First-principles data

PBEsol on HSE06 geometries predicts that the F$_{O}$-Nb$_{Zr}$ complex in baddeleyite (ZrO$_{2}$) (charge 0, spin 1, on the O site with 3 Zr at a mean 2.09 Å, about C1 symmetry, nucleus: Zr with 7 O at 2.06 to 2.27 Å, 3.38 Å from the atom with the most spin) (remark: hardly checked against measurements for such a metal; the isotropic part lacks core polarization) has an axial hyperfine parameter b of ⁹¹Zr (defined by A∥ = a + 2b) of 0.20 MHz.